## single Pd adatom on the Mo(110) surface, no reaction with the surface
PBEsol results
remark: the same calculation in r2SCAN+rVV10 missed its lab check
binding energy relative to the free atom (positive = bound): 4.82 eV

## indium zinc oxide (amorphous, 1 In per 2 Zn), In atom (with a share of the trapped electrons; neighbours O at 2.09, 2.10, 2.17, 2.21 and 2.63 Å; nearest metal In at 2.96 Å; 2.31 Å from the defect) at an O vacancy holding one H (charge -1; as H on metal; the missing O was bonded to 4 In; nearest metals In at 1.9 Å, In at 2.2 Å, In at 2.3 Å, In at 2.7 Å and Zn at 2.9 Å)
r2SCAN results
remark: not checked against measurements; a learned potential made the glass; it may ionize in a larger cell; metals trap two of the electrons, and in HSE06 such forms are almost never as stable as charge +1; without the cell's charged background, about 0.2 eV higher per unit of positive charge; with the core hole its sign may differ
initial-state In 1s core-level shift (CLS) from the mean In binding energy in the defect-free film: 0.05 eV
initial-state contribution to the In 1s binding energy shift, referenced to the same atom with no defect present: 0.02 eV

## single Ir adatom on the bare W termination of WC(0001)
RPBE results
remark: the same calculation in r2SCAN+rVV10 missed its lab check on metal adatoms
E_b of the adatom relative to the free atom (negative = bound): -6.596 eV

## hexagonal Si2Ta (P6_222), copper diffusion by exchange with a vacancy, Ta sublattice, paired with V_Ta, rich limits at the elemental references or the onset of spontaneous vacancy formation, other compounds not considered
optB86b-vdW on r²SCAN geometries results
remark: the same calculation in r2SCAN missed its lab check; an upper bound; diffusion in real samples may be far faster
activation energy for diffusion including vacancy formation in the tantalum-rich limit: 8.13 eV
activation energy for diffusion including vacancy formation in the silicon-rich limit: 6.77 eV

## amorphous SiO2 with surface trimethylsilyloxy (2.1 nm⁻²) and OH (2.1 nm⁻²) species, band of the rock of CH3 bonded to Si (mixed with the antisymmetric Si-C stretch of CH3 bonded to Si; motion of the slab's own bonds; the 3rd highest in wavenumber of 3 such; 10 modes per cell), A_cell = 1.5 nm²
r²SCAN+rVV10 results
remark: such values missed their lab check in r2SCAN+rVV10; one small patch, and a learned potential made the glass; less sure, as it couples to atoms that were held
ν̃_harm of the band's lowest-wavenumber component: 664 cm-1
highest harmonic frequency in the band: 699 cm-1

## TaN (P-6m2), randomly placed Ta vacancies, 2.9 per 100 lattice sites, or 6% of the Ta sites
PBEsol results
mass density: 14.6 g cm⁻³
volumetric strain with respect to the ideal crystal with an equal number of sites (error bar of at least 0.5 percentage points): -1.1 %

## amorphous Si3N4 film surface with NH2 and NH site densities of 4.3 and 4.3 nm⁻², respectively, reaction [C4H7O2]* + HfCl4 → Cl* + [C4H7O2]HfCl3 at a full inhibitor layer of butanoic acid (bound by nPrCOOH + NH2* → C4H7O2* + NH3; 4.3 per nm²), less one molecule per cell,, 1.16 nm² supercell, gas pressure 10 Pa
transition-state theory on r²SCAN+rVV10 results
remark: not checked against measurements; an unconfirmed saddle; its edge-sharing tetrahedra may be unusually reactive; one patch of a glass that a learned potential made; the slab has a lower form; with estimated vibrations
log10(net TOF / s⁻¹) at 150 °C, without competing reactions: -11.1
log10(net TOF / s⁻¹) at 250 °C, without competing reactions: -6.5
log10(net TOF / s⁻¹) at 350 °C, without competing reactions: -4.8

## indium gallium oxide (amorphous, 3 In per 1 Ga), In atom (bonded to 6 O; 3.07 Å from the defect) at an O vacancy (charge +2; the missing O was bonded to 4 In; nearest metals In at 2.4 Å, In at 2.5 Å, In at 2.6 Å, In at 3.1 Å and In at 3.2 Å)
HSE06 on r²SCAN geometries results
remark: such values missed their lab check, which had only other elements; a learned potential made the glass; includes a lasting rearrangement of the glass
C_Q (e²qQ/h) of ¹¹⁵In: 338 MHz

## gas-phase reaction TeH(CF3) → TeH + CF3
r²SCAN-D4//PBE0-D3(BJ) results
remark: spin-orbit coupling is treated only roughly
BDE_298: 197.2 kJ mol⁻¹

## otherwise clean silicon (001)-2×1 surface with one phosphorus atom just beneath the site, reaction GeH3* → GeH2* + H* (decomposition of an adsorbed fragment; the group's H moves to a surface Si atom that is three or more bonds from its site, and its Ge atom bonds to a surface Si atom that is two bonds from its site) at the two atoms of one dimer (Si-GeH3 and Si-H), lateral cell area of 2.36 nm²
r²SCAN+rVV10 results
remark: a bare dimer is flat rather than buckled in some state
d(H-Si) of the new bond, product: 1.49 Å
d(Ge-Si) of the new bond, product: 2.45 Å

## gallium zinc oxide (amorphous, 5 Ga per 1 Zn), Ga atom (bonded to 4 O at 1.82 to 1.86 Å) (the highest in coupling of 3 such), pristine, quenched model 1
LAK on r²SCAN geometries results
remark: such values missed their lab check; a learned potential made the glass
⁷¹Ga quadrupolar coupling constant C_Q: 10.0 MHz

## hydroxylated (0001) surface of α-Al2O3 with a bridging OH density of 15.3 nm⁻², reaction O-AlMe2* + O3 → O-AlMe(CH2-OOOH)* (oxidant's insertion; following O-H* + AlMe3 → O-AlMe2* + CH4; the grafted Al is bonded to one O and one OH of the surface), lateral cell area of 1.37 nm²
RPBE//r²SCAN+rVV10 results
remark: not checked against measurements
reaction energy at the most stable site found, from separated reactants to product: -1.49 eV

## MFM capacitor at 0 V (ferroelectric: tetragonal P4mm PbTiO3 (001), both electrodes: Pt (001)), 17 cation planes thick, ending in TiO2, fcc Pt strained to fit the film, abrupt single-domain model, with Hf in place of all the outermost cations at its top interface, polarized toward the top interface
LDA on r²SCAN+rVV10 geometries results
remark: the same calculation in HSE06 missed its lab check
E_C − E_F at the interface that the polarisation points away from: 0.84 eV
E_C − E_F at the interface that the polarisation points towards: 1.37 eV
hole Schottky barrier height with polarization pointing away from the interface: 0.84 eV
Schottky barrier for holes Φ_Bp (P toward the contact): 0.31 eV

## *CH3C(CH)OH → *CH2C(CH)OH + *H over Rh(111)
optB88-vdW//rev-vdW-DF2 results
remark: not checked against measurements
Δ_rE for separately adsorbed species: -0.08 eV

## [Co(C2H3O2)(H2O)5]2+ (solvent: water), octahedral, singlet, ligand bound by 1 carboxyl O; ligand, in any protonation state: acetate
B3LYP-D4/C-PCM with no outer waters results
d(O–H) of the most positively charged hydrogen: 0.975 Å
ZPVE: 476.8 kJ mol⁻¹
CN of Co: 6

## ZrO2 (Pca21), N on O's site, on the 4a site with 3 Zr + 1 O neighbours at a mean 2.23 Å
DD-RSH-CAM results
distance between N and its nearest neighbor O in the +5 charge state: 1.23 Å
Δr(N) from the lattice site, q = +5: 1.88 Å
distance between N and its nearest neighbor O in the +4 charge state: 1.31 Å
Δr(N) from the lattice site, q = +4: 1.60 Å
distance between N and its nearest neighbor O in the +3 charge state: 1.42 Å
Δr(N) from the lattice site, q = +3: 1.47 Å

## elementary step AlFI2* → AlFI* + I* at the Al/Ir-terminated (110) surface of IrAl
optB88-vdW//rev-vdW-DF2 results
remark: this method puts whole depositions too far uphill
Δ_rE for separately adsorbed species: 0.05 eV

## cubic SiC (3C, F-43m) with 3.12% of the silicon atoms replaced by germanium (1.5×10²¹ cm⁻³), periodic neutral impurities, r2SCAN lattice of the undoped host
r2SCAN results
remark: not checked against measurements
mean linear strain ε_lin if the fixed-cell constraint were released: 0.155 %
(Δa/a)/N_dopant: 1.02 Å³
calculated strain-only band gap change ΔE_g on doping: 0.003 eV

## pristine (001) facet of C54-type TiSi2, C atom (in CO; bonded to O, and to 2 Si and Ti of the surface) of reacted CoCp(CO)2 (split into C5H5Co (on Si and Ti), CO (on Ti) and CO (on Si and Ti)), surface concentration Γ = 0.64 nm⁻²
RPBE ΔSCF on r²SCAN+rVV10 geometries results
remark: its lab check passed, but had no case like this; the thin slab distorts; the surface is metastable, as it has a lower form; other products may be lower
C 1s core-electron binding energy (CEBE) from E_F on a scale anchored to one measured line: 283.84 eV

## cubic Co (Fm-3m), isolated 2.2 nm thick (111) slab, 11-atomic-layer-thick film
PBEsol results
density of states at the Fermi level: 1.19 states/(eV atom)

## Te-doped tetragonal ZrO2 (P42/nmc) with 3.12% of the cation sites substituted, fully relaxed Zr31TeO64 supercell, one special quasi-random structure
HSE06 results
remark: the same calculation in r2SCAN+rVV10 missed its lab check
mean static relative permittivity at constant strain: 55.1
smallest eigenvalue of the static ε_r tensor at zero strain change: 19.0
median principal value of the static relative permittivity tensor, constant strain: 73.1
maximum principal static dielectric constant, strain-clamped: 73.4

## amorphous In-Ga-Zn oxide (In:Ga:Zn = 5:1:6), In atom (bonded to 5 O; to 4 O without the defect; 2.61 Å from the defect) at interstitial H (charge -1; as a hydroxyl; nearest metals Zn at 2.3 Å, Zn at 2.3 Å, Zn at 2.5 Å, In at 2.6 Å and Ga at 2.7 Å)
r2SCAN results
remark: such values missed their lab check, which had only other elements; a learned potential made the glass; it may ionize in a larger cell; metals trap two of the electrons, and in HSE06 such forms are almost never as stable as charge +1; includes a lasting rearrangement of the glass; the sign means little, as η is near 1
C_Q (e²qQ/h) of ¹¹⁵In: 166 MHz
electric field gradient asymmetry parameter: 0.94

## gaseous ZnCl2(PH3), name: dichloro(phosphine)zinc
ωB97M-V without VV10//ωB97X-D3(BJ) results
remark: not checked against measurements
mean static electronic polarizability ⟨α⟩: 12.2 Å³

## InF3 (01-12) surface, ligand transfer F* + AlCl(CH3)2 → Cl* + AlF(CH3)2, which hands Cl to a top In atom (originally bonded to 6 F), A = 1.17 nm² per surface cell
r²SCAN+rVV10 results
remark: this method missed its lab check on barriers; a higher saddle may lie on the way; a lower path may exist; the barrier may be largely the molecule's release from another site; the saddle may be that of another motion
ΔE‡ relative to the adsorbed state: 0.82 eV
transition-state energy relative to the separated reactants: -1.33 eV

## first intermediate in the aqueous cleavage of the Ge-Ge bond of Ge(GeH3)2F-GeH3 (a cluster model of germanium) by HF2⁻, 3 further explicit waters, etchant at 1 mol/L, associative path; at this point: adduct
ωB97M-V/SMD//B3LYP-D4 results
Wiberg bond order between the central Ge and the leaving Ge: 0.96
intrinsic atomic orbital (IAO) charge on the Ge center: 0.52 e
q_IAO(leaving Ge): 0.27 e

## the gas-phase dissociative ionization e⁻ + TaCl2(OMe) → TaCl2 + OCH3⁺ (rearranged) + 2 e⁻
PBE0-D3(BJ)//ωB97X-D3(BJ) results
remark: not checked against measurements; a ground state's spin is unsure
E_th (thermochemical, 0 K): 12.19 eV

## Ga2O3 (amorphous), O atom (bonded to 4 Ga; 3.21 Å from the defect) at interstitial H (charge -1; as a hydroxyl; nearest metals Ga at 2.0 Å, Ga at 2.5 Å, Ga at 2.5 Å, Ga at 3.1 Å and Ga at 3.7 Å)
HSE06 on r²SCAN geometries results
remark: such values missed their lab check; a learned potential made the glass; metals trap two of the electrons, and in HSE06 such forms are almost never as stable as charge +1
¹⁷O quadrupole coupling C_Q (eQV_zz/h): -3.53 MHz

## single Mo atom adsorbed on a pseudomorphic Pt bilayer on Ru(0001)
r²SCAN+rVV10 results
remark: this method missed its lab check on metal adatoms; probably depends on the cell's size; functionals disagree on its spin; the added element's arrangement is assumed; one such structure, met by chance
ΔE_ads relative to the free atom, after incorporation into or rearrangement of the surface: -4.870 eV

## gaseous MoCpCl, name: chloro(cyclopentadienyl)molybdenum
B2GP-PLYP-D3(BJ)//ωB97X-D3(BJ) results
remark: the singlet is spin-contaminated, so the true gap is probably about twice this
E(singlet) − E(triplet): 0.24 eV

## gas-phase dissociative electron attachment e⁻ + Zr(OMe)4(OH2) → Zr(OMe)3(OH2)⁻ + OCH3
ωB97M-V//ωB97X-D3(BJ) results
remark: not checked against measurements
E_th (thermochemical, 0 K): 4.61 eV

## first intermediate in the aqueous oxidation of the Ge-Sn bond of GeF3-SnH3 (a cluster model of GeSn) by H2O2, 3 further explicit waters, etchant at 1 mol/L, multistep oxidation; at this point: with the bond whole
ωB97M-V/SMD//B3LYP-D4 results
Ge-Sn WBO (bond to leaving group): 0.51
intrinsic atomic orbital (IAO) charge on the Ge center: 1.20 e
q_IAO(leaving Sn): 0.84 e

## Fe lattice-matched in-plane to an Ti(0001) substrate
r²SCAN+rVV10 results
remark: this method missed its lab check on wetting; the slab's magnetism may be an artefact
incremental formation energy per atom of layer 1 vs. unstrained bulk metal (negative values indicate wetting): 0.41 eV
energy per atom to add ML 2, referenced to strain-free bulk metal: 0.29 eV
energy per atom to add ML 3, referenced to strain-free bulk metal: 0.41 eV
change in surface energy on adding the first monolayer, relative to the bulk metal: 0.88 J m⁻²
binding energy per atom of the first monolayer relative to free atoms (positive = bound): 4.47 eV
overlayer-to-subsurface energy difference per atom, E_sub − E_surf, for the first ML capped by one substrate layer: -0.10 eV